Computed values

adsorbate-free W (110) facet, surface W atom (bonded to 10 W, and to 2 C and Mo of the adsorbate; 0.1 Å above the adsorbate-free surface's top heavy atom) beside intact adsorbed Mo(C6H6)2, surface coverage 0.88 nm⁻² by r2SCAN ΔSCF on r2SCAN+rVV10 geometries (remark: its lab check passed, but had no case like this; partly dissociated, with a bond stretched by over 18%) => binding energy of the W 4f7/2 photoemission line (zero at the Fermi level, calibrated using one measured line) 31.36 eV, XPS chemical shift of W 4f7/2 from the substrate component -0.03 eV, ΔBE_initial(W 4f7/2) vs. substrate peak 0.08 eV, relaxation contribution to the W 4f7/2 chemical shift with respect to the substrate peak -0.11 eV